Computed values

A surface O atom (bonded to Ga and In, and to Zn of the adsorbate; 0.4 Å below the adsorbate-free surface's top heavy atom) beside the adsorbed product of the step O-H* + ZnEt2 → O-ZnEt* + C2H6 on amorphous InGaZnO4 surface at a coverage of 6.9 OH per nm² (coverage 0.86 per nm²) was studied in r2SCAN ΔSCF on r2SCAN+rVV10 geometries (remark: its lab check passed, but had no case like this; one small patch, and a learned potential made the glass; the surface is metastable, as it has a lower form; the product may have lower forms), where its oxygen 1s ionisation energy referred to the adsorbate-free surface's vacuum level after calibration against a single measured line equals 535.14 eV, its O 1s chemical shift referenced to the substrate's own O 1s line equals 0.59 eV, its initial-state O 1s chemical shift referenced to the substrate signal equals 0.25 eV and its final-state term of ΔE_B(O 1s) relative to the substrate peak equals 0.34 eV.
Li on Hf's site in HfO2 (Pca21) was studied in r2SCAN with HSE06 band edges, where its upper limit of the stable charge-state range equals 1 e and its lowest charge state that is stable equals -3 e.
Within DFT-LDA, Y-doped m-ZrO2 (P21/c), 18.8 cat% Y, with 4.69% compensating O vacancies (stress-free, one quasi-random Zr26Y6O61 cell) is found to have an average clamped static dielectric constant of 18.4, an average ion-clamped dielectric constant ε_∞ of 5.00, a minimum principal static dielectric constant (clamped, constant strain) of 16.4, an intermediate principal low-frequency dielectric constant at constant strain, ionic plus electronic of 18.8 and a highest principal component of the static clamped-strain permittivity of 20.0.
the gas-phase reaction Bi(NMe2)3 → BiH(NMe2)2 + MeN=CH2 was studied in r2SCAN-D4//PBE0-D3(BJ) (remark: not checked against measurements), where its enthalpy of reaction at 298 K equals 103.1 kJ/mol.
The etch step (*CH2)SiF2(CH3) + H2O(g) → *CH3 + SiF2(CH3)(OH)(g) (H2O breaking the last Si-C back bond) on low-cristobalite SiO2(101) carrying 4.9 single silanol (≡Si–OH) sites per nm² (1.63 nm² cell) was studied in r2SCAN+rVV10, where its Si-O distance at the transition state (a bond that the reaction forms) equals 1.76 Å, its C-H distance at the transition state (a bond that the reaction forms) equals 1.47 Å, its scissile O–H bond length in the transition structure equals 1.14 Å, its scissile Si–C bond length in the transition structure equals 2.32 Å and its lower limit for the imaginary reaction-coordinate frequency of the activated complex equals 1064 cm^-1.
a single Ta adatom on Co(0001) was studied in RPBE, where its shortest distance to an Co atom at the transition state of the lowest-barrier hop equals 2.24 Å, its height h at the TS of the most favorable hop, above the top atom of the clean surface equals 1.73 Å, its atoms-in-molecules (AIM) charge at the saddle point of the minimum-barrier hop equals 0.66 e and its magnitude of the adatom's Hirshfeld magnetic moment (spin only) at the easiest hop's transition state equals 0.84 μB.
CHCHCCCH on Co/Si-terminated CoSi(100) with 16.2 preadsorbed Si atoms per nm² (1.17 nm² cell) was studied in rev-vdW-DF2 (remark: the surface itself rearranges; the layer rearranges into a lower form than its reference; an adsorbed state may be short-lived; the layer is metastable), where its shortest C–Si bond length between adsorbate and surface equals 1.86 Å, its r_max(C–H), adsorbate-internal bonds equals 1.10 Å and its r_max(C–C), adsorbate-internal bonds equals 1.46 Å.
Within rev-vdW-DF2, the reaction CH3CHCH2* → CH3CHCH* + H* on Si-terminated NiSi2(111) is found to have a C-H bond length in the transition state (breaking bond) of 1.70 Å, a rigid-slab imaginary frequency at the first-order saddle point, given as a positive number of 623 cm^-1, a total net Bader charge of the adsorbed species in the TS geometry of -1.56 e and a zero-point vibrational energy correction to the forward reaction barrier of -0.18 eV.
gaseous PtBr(CO) (name: bromo(carbonyl)platinum) was studied in r2SCAN-D4//ωB97X-D3(BJ) (remark: not checked against measurements; includes a large, rough spin-orbit shift), where its EA_v equals 3.48 eV and its electron affinity E(optimized neutral) − E(optimized anion) equals 3.70 eV.
Within PBE0-D3(BJ)//ωB97X-D3(BJ), the gas-phase dissociative electron attachment e⁻ + Zn(OH)(acac) → Zn(acac)⁻ + OH (acac: acetylacetonato) (remark: not checked against measurements) is found to have a thermodynamic threshold energy at 0 K of 2.75 eV.
Within r2SCAN+rVV10, a short-circuited SrRuO3/BaTiO3/SrRuO3 (001) capacitor with a tetragonal P4mm film and RuO2-terminated electrodes (9 cation planes thick, ending in BaO, cubic perovskite SrRuO3 strained to fit the film, abrupt single-domain model, polarity named as it started, planes counted from the interface that the polarization points away from) (remark: not checked against measurements; the film lost most of its polarization as it relaxed) is found to have an average Bader charge of the cations in cation plane 7 of 1.56 e, an average Bader charge of the cations in cation plane 8 of 2.30 e and an average Bader charge of the cations in cation plane 9 of 1.57 e.
A phosphorus-for-oxygen substitution in rock-salt MgO (charge -1, no free-carrier scattering) was studied in HSE06 (partly with r2SCAN force constants) + T-matrix and Boltzmann transport (remark: the same calculation in r2SCAN missed its lab check on dopants that give free carriers; the defect's scattering is probably a little low), where its κ_lat(300 K) at a defect concentration of 1×10¹⁷ cm⁻³ equals 54.8 W m-1 K-1, its k_L (300 K, defect conc. 1e18 cm⁻³) equals 54.5 W m-1 K-1, its κ_lat(300 K) at a defect concentration of 1×10¹⁹ cm⁻³ equals 51.9 W m-1 K-1, its phonon thermal conductivity at 300 K and a defect density of 1 × 10²⁰ cm⁻³ equals 39.1 W m-1 K-1 and its k_L (300 K, defect conc. 1e21 cm⁻³) equals 20.5 W m-1 K-1.
Within ωB97M-V//r2SCAN+rVV10, SiHMe3 adsorbed on fluorinated β-Ga2O3(010), with 2.9 terminal F and 8.7 bridging F per nm² (coverage 0.73 per nm², intact) (remark: not checked against measurements; the surface is metastable, as it has a lower form; at best metastable, as a reacted form is lower in r2SCAN+rVV10) is found to have a ΔE_ads (negative means binding) of -1.11 eV.
the gas-phase oxygen atom transfer reaction Co(CO)2(NO) + N2O → CoO(CO)2(NO) + N2 was studied in ωB97M-V//ωB97X-D3(BJ) (remark: this method missed its lab check on transition metals' reaction enthalpies; spin-contaminated; a species has a lower, rearranged form), where its ΔH_rxn at 298 K equals -100.0 kJ/mol, its ΔG_r at 1 bar and 100 °C equals -107.1 kJ/mol, its ΔG_r at 1 bar and 200 °C equals -109.0 kJ/mol, its ΔG_r at 1 bar and 300 °C equals -110.9 kJ/mol and its ΔG_r at 1 bar and 400 °C equals -112.9 kJ/mol.
A Ga atom (bonded to 5 O at 1.87 to 2.08 Å) in amorphous Ga-Zn-O with Ga:Zn = 1:5 (defect-free, quenched sample 1) was studied in LAK on r2SCAN geometries (remark: such values missed their lab check; a learned potential made the glass), where its ⁷¹Ga QCC (C_Q) equals 9.0 MHz.
Br atom elimination from NiOBr upon gas-phase electron capture to leave the NiO⁻ anion was studied in CCSD(T)//ωB97X-D3(BJ) (remark: not checked against measurements; a ground state's spin is unsure), where its thermodynamic threshold energy at 0 K equals 1.34 eV.